Si(100)-(2×1), with one H on each dimer atom, band of the bend of CH bonded to two C and Hf (mixed with the C-C stretch of CH bonded to two C and Hf; the 4th highest in wavenumber of 6 such; 2 modes per cell) at the reacting site after the step Si-H* + HfCp(NMe2)3 → Si-Hf(C5H5)(NMe2)2* + HNMe2, 1.2 nm² cell
functional: DFT-PBEsol
remark: not checked against measurements; the product may have lower forms
infrared intensity (per cell, field normal to the surface): 8.6 km/mol

alpha-cristobalite SiO2 (101) surface carrying 4.9 × 10¹⁴ single silanols/cm², band of the Si-O stretch of OH bonded to Hf and Si (mixed with the motion of the slab's own bonds; one mode per cell) at the reacting site before the step O-HfCl3* + H2S → O-HfCl2(SH)* + HCl (earlier: HfCl4 binds at O-H and loses Cl as HCl), 1.6 nm² supercell
functional: r2SCAN+rVV10
remark: not checked against measurements; less sure, as it couples to atoms that were held
infrared intensity (per cell, field normal to the surface): 49 km/mol

β-Si3N4(0001) (NH2: 6.0 nm⁻², NH: 6.0 nm⁻²), band of the Si-N stretch of NH bonded to Hf and Si (2 modes per cell) at the reacting site after the step N-H* + Hf(NEtMe)4 → N-Hf(NEtMe)3* + HNEtMe, 1.5 nm² supercell
functional: r2SCAN+rVV10
remark: not checked against measurements; the product may have lower forms
infrared intensity (per cell, field normal to the surface): 100 km/mol